DFT results

| Crystal | Space group | System | Functional | max. displacement of host atoms [Å] |
|---|---|---|---|---|
| marcasite-type ruthenium diantimonide | - | neutral Ru self-interstitial, simulation box of 24 atoms | DFT-PBE | 0.459 |
| Sn2GeSi | P3m1 | neutral H interstitial, under -0.75% of biaxial strain in the (0001) plane, 36-atom cell | DFT-PBE | 0.581 |
| WSiC2 | P63mc | neutral H interstitial, simulation box of 32 atoms | DFT-PBE | 0.073 |
| sanmartinite (zinc tungstate) | - | neutral O vacancy (2-fold site), simulation box of 24 atoms | DFT-PBEsol | 0.179 |